DFT results

[GGA-PBEsol] Al2 Ga3 P4 Sb1 [No. 44]: polycrystalline transverse sound velocity = 3.367 km s⁻¹, elastic-constant Debye temperature T_D = 398.9 K
[MACE-MPA-0 (machine-learned potential)] Cu5 Fe3 [No. 10]: volume = 12 Å³/atom
[r2SCAN meta-GGA] Cu1 Hf1 Ru2 [No. 123], at 4 gigapascals: cell length a = 3.894 Å, length of lattice vector c = 3.776 Å, crystallographic density D_x = 12.88 g/cm³, mean nearest-neighbour (NN) spacing = 2.712 Å, minimum first-shell distance around Ru = 2.712 Å, longest Ru bond length in the first coordination shell = 2.753 Å
[r2SCAN meta-GGA] CsBiH [C2/m]: formation energy = -0.3 eV atom⁻¹